Calculated properties

At the r2SCAN+rVV10 level, a self-localized hole in Ba2In5P5 (space group Pnma) (remark: no self-trapped carrier was found) shows a self-trapping energy of 0.00 eV.
According to r2SCAN+rVV10, a (30-1) slab of ordered Cd0.5Zn0.5Te (space group Cm) (CdZnTe2-terminated, with CdZnTe2 beneath, from the bulk band edges) has an electron affinity (EA) of 4.04 eV.
According to r2SCAN with HSE06 band edges, Cu on Sr's site in SrCuAs (space group P63/mmc) has a (0/-) CTL above the VBM of 0.01 eV and a (0/-) CTL below the CBM of 0.53 eV.
At the r2SCAN+rVV10 with HSE06 band edges level, the point defect Er_i in Er2MgSe4 (space group Fd-3m) (at the allowed chemical potentials that minimize its formation energy) (remark: further charges may be stable) shows a midgap formation energy of -0.77 eV.
At the r2SCAN+rVV10 with HSE06 band edges level, Si on Ga's site in GaPoBr (space group P21/c) (in the growth that favours it most) shows a midgap formation energy of 0.79 eV.
According to r2SCAN+rVV10, a (100) slab of Bi3O2Se3 (space group I4/mmm) (Bi3O2Se3-terminated, with Bi3O2Se3 beneath) has an azimuthally averaged tensile surface stress of 0.8 N/m.
According to r2SCAN with HSE06 band edges, the point defect H_i in lisiguangite (BiCuPtS3) (at the allowed chemical potentials that minimize its formation energy) has a defect formation energy ΔHD,q (q = +1, EF = EV) of 0.54 eV and a defect formation energy ΔHD,q (q = -1, EF = EV) of 2.68 eV.
At the RPA+ on HSE06's orbitals level, zinc-vacancy-assisted migration of zinc-site indium in ZnO (q=-1) (remark: this method missed its lab check) shows a migration energy within the (0 0 1) plane of 1.28 eV.
At the r²SCAN level, a randomly mixed alloy of FeSi0.267Co0.733 (space group Pm-3m) shows an enthalpy of mixing of 78.5 meV atom⁻¹, a ΔH_mix/[x(1 − x)] of 0.803 eV per shared site, a net spin magnetic moment per atom of 2.01 μ_B/atom, a calculated density of 7.79 g/cm3 and a relative volume of mixing ΔV_mix/V_Vegard of 2.5 %.
According to r²SCAN, a (010) slab of CuAu2F8 (space group P21/c) (F-terminated, with Au beneath) has an atom-projected moment m of the Cu atoms closest to the surface of 0.76 μ_B.
According to r2SCAN+rVV10, a randomly mixed alloy of Fe0.125Cd0.875Se (space group P63mc) has a mean atomic volume of 27.6 A^3/atom.
At the r²SCAN level, a (101) slab of CaGe(PO4)2 (space group C2/m) (terminated by 2 O, with 2 O and P beneath, from the bulk band edges) shows an ionization potential of 7.93 eV.